Simulation summary

rhombohedral perovskite LaCuO3
functional: rMGGAC
average DOS within approximately ±0.4 eV of the Fermi level: 0.243 states/eV per atom

monoclinic Sc3HfZr2Ni6 [C2/m, #12], +2% biaxial strain in the (001) plane
functional: vdW-DF-cx
average DOS within approximately ±0.4 eV of the Fermi level: 0.888 states/eV per atom